AgGaSe2 [P-4m2] (+2.4% uniaxial strain along [110]) was studied in r²SCAN, where its lowest ω_opt(Γ) (< 0 if imaginary) equals 39.86 cm⁻¹, its orientation-averaged phonon thermal conductivity at 300 K equals 1.603 W/(m·K), its phonon thermal conductivity perpendicular to the c-axis at 300 K equals 1.882 W/(m·K), its c-axis κ_lat at 300 K equals 1.045 W/(m·K) and its Tr(κL)/3 at 300 K with zero isotopic mass variance equals 1.613 W/(m·K). Measurements on unstrained AgGaSe2 (I-42d) find a thermal conductivity of 1.1 W/(m K) (single crystal, in the basal plane) and a thermal conductivity of 1 W/(m K) (single crystal, along c). Measurements on unstrained AgGaSe2 (chalcopyrite, I-42d) find a thermal conductivity of 1 W/(m K).

Ti3NbSi4 [Pm] was studied in HSEsol, where its V/N equals 14.4 Å^3/atom.